Calculated properties

amorphous Dy0.7Ta0.3O1.54N0.17 deposited on GaAs was studied in dielectric-dependent PBE0 (remark: a learned potential made the glass; this method failed its lab check; 4f levels left out), where its calculated insulator gap equals 5.295 eV. Within r2SCAN with HSE06 band edges, ScPd2Ga on GaN(000-1) (remark: this method failed its lab check) is found to have an electron barrier of 0.50 eV and a hole barrier of 2.65 eV. the BaTiO3/BaSnO3 interface on Sr0.5Pb0.5Zr0.5Hf0.5O3(001) was studied in a dielectric-dependent hybrid + SOC, where its hole barrier from the first layer into the second equals 0.869 eV, its calculated first layer's gap equals 3.008 eV and its calculated second layer's gap equals 3.133 eV. Within r2SCAN+rVV10, rhombohedral PtCoO2 (0001) on cubic YPd3 (111) is found to have a work of separation of 4.89 J/m², a shortest distance across of 2.77 Å and a contact potential of 0.88 eV. Within r2SCAN+rVV10, the CaF2 (110) (fluorite type)–Os (0001) interface (remark: this method failed a lab check: a work of adhesion's change between two substrates) is found to have a work of separation of 0.56 J/m², a work of adhesion (at most twice the metal's surface energy) of 0.56 J/m² and a contact angle of 148 degrees. the ZrO2 (210) (polar orthorhombic hafnia structure)–TiN (001) interface was studied in r2SCAN+rVV10, where its spacing equals 1.97 Å. Within r2SCAN meta-GGA, Ta2Ni in contact with H-terminated diamond (001) is found to have an interface energy of 3.00 J/m². Within r2SCAN+rVV10 with HSE06 band edges, a film of cubic BeTe (110) on tetragonal CuGaSe2 (110) is found to have a valence offset (film less substrate) of 0.20 eV. cubic NbRh3 (100) on cubic RuS2 (100) was studied in r2SCAN+rVV10, where its shortest distance across equals 2.22 Å and its interface dipole equals 0.26 eV. Ga impurity on a mixed (Ge,Si) site at the interface between NiSi0.5Ge0.5(10-1) and Si0.5Ge0.5(111) (1.88×10¹⁴ per cm²) was studied in HSE06 hybrid DFT (remark: an idealized interface; the same calculation in r2SCAN failed its lab check), where its electron barrier equals 0.61 eV and its hole barrier equals 0.31 eV. Within r2SCAN+rVV10, monoclinic Ta2O5 (100) on monolayer WS2 (remark: this method missed its lab check) is found to have an electronic permittivity of the film along the normal of 5.12. Within HSE06 hybrid DFT, a film of tetragonal AgGaTe2 (103) on tetragonal CuInTe2 (103), lattice match 2 (remark: not checked against measurements) is found to have a valence offset (film less substrate) of -0.20 eV and a conduction offset (film less substrate) of 0.04 eV. Within r2SCAN+rVV10, tetragonal BaTiO3 (110) on tetragonal Ba2ZrO4 (001) is found to have a work of separation of 0.71 J/m², a shortest distance across of 2.53 Å and an interface dipole of 1.13 eV. Within r2SCAN+rVV10, InSe (0001) (P-6m2) on tetragonal HfO2 (101) is found to have a work of separation of 0.29 J/m², a shortest distance across of 3.11 Å and an interface dipole of -0.16 eV. cubic CdTe (100) on tetragonal Rb2HgO2 (001) was studied in r2SCAN+rVV10, where its work of separation equals 0.36 J/m², its shortest distance across equals 2.12 Å and its interface dipole equals 1.93 eV. Within a dielectric-dependent hybrid + SOC, the PbZrO3/SrZrxTi1−xO3 (x = 0.75) interface on SrZr0.75Ti0.25O3(001) (remark: this method failed a lab check: barrier for electrons) is found to have an electron barrier from the first layer into the second of 0.210 eV. Within r2SCAN meta-GGA, AuAl2 on Si(111) is found to have an interface energy of 0.81 J/m². Within r2SCAN+rVV10, the LaOCl (001) (matlockite type)–Ni (111) interface (remark: this method failed a lab check: a work of adhesion's change between two substrates) is found to have a work of separation of 0.63 J/m², a work of adhesion (at most twice the metal's surface energy) of 0.63 J/m² and a contact angle of 138 degrees. the AlBa–amorphous ZrO2 interface was studied in r2SCAN meta-GGA (remark: a learned potential made the glass; this method failed a lab check: effective work function on HfO₂), where its effective work function equals 3.560 eV. Within r2SCAN meta-GGA, O impurity at the As site of the TiN(001)/In0.5Ga0.5As(001) heterointerface (1.44×10¹⁴ per cm²) (remark: an idealized interface; this method failed its lab check on Si and Ge) is found to have a segregation energy (from the interior of In0.5Ga0.5As) of -1.63 eV. Au3In in contact with ZnO (10-10) was studied in r2SCAN with HSE06 band edges (remark: this method failed its lab check), where its electron barrier equals 0.00 eV and its hole barrier equals 2.50 eV. Within r2SCAN+rVV10, tetragonal CuMnAs (100) on orthorhombic SiB3 (110) is found to have a shortest distance across of 2.07 Å and an interface dipole of -0.06 eV. Within r2SCAN+rVV10, rhombohedral Al2O3 (0001) on monolayer WS2 (remark: this method missed its lab check) is found to have a static permittivity of the film's bulk crystal along the normal of 11.2 and an electronic permittivity of the film's bulk crystal along the normal of 3.08. Within r2SCAN+rVV10 with HSE06 band edges, C2/m CuAl(10-1) on Pnma TcP3(100) (remark: this method failed a lab check: a barrier's change between two metals on one substrate) is found to have an electron barrier of 0.30 eV and a hole barrier of 0.65 eV.